crystal  system  method  remark  reaction energy (each species adsorbed separately) [eV]
O$_3$* → O$_2$* + O* on EtCp-precovered Ir(111) (1.2 EtCp/nm²)  surface cell area 1.61 nm²  rev-vdW-DF2  not checked against measurements; an adsorbed state may be short-lived; it may split as it lands  -2.05